DFT results

HSE06 on r2SCAN geometries predicts that an O atom (bonded to 3 In and 1 Zn; 3.64 Å from the defect) at interstitial H (charge -1; as a hydroxyl; nearest metals Ga at 2.3 Å, Ga at 2.4 Å, Zn at 2.4 Å, In at 2.6 Å and Zn at 2.7 Å) in amorphous InGaZnO4 (remark: such values missed their lab check; a learned potential made the glass; it may ionize in a larger cell; metals trap two of the electrons, and in HSE06 such forms are almost never as stable as charge +1; includes a lasting rearrangement of the glass; the sign means little, as η is near 1) has a quadrupole coupling C_Q of ¹⁷O of 2.66 MHz.